Calculated properties

formula	case	functional	remark	net growth per cycle (GPC) of Ir at 200 °C [atoms/nm²]	net growth per cycle (GPC) of Ir at 300 °C [atoms/nm²]	net growth per cycle (GPC) of Ir at 400 °C [atoms/nm²]
thermal ALD of Ir on Ir(211) from Ir(CH2CHCH2)(CO)3, then O2, then H2	doses: 10 Pa for 2 s then 100 Pa for 10 s then 100 Pa for 10 s, with 5 s purges	a mean-field microkinetic model on r2SCAN+rVV10//rev-vdW-DF2 (worse than guessing on published processes)	this model missed its lab check; every site acts as a step edge in the model; the precursor already loosens a ligand as it lands; the model has no sink for the precursor's carbon, so any that stays limits growth; unlimited, CVD-like growth from an endless supply of gas, with solid C favoured	380	540	380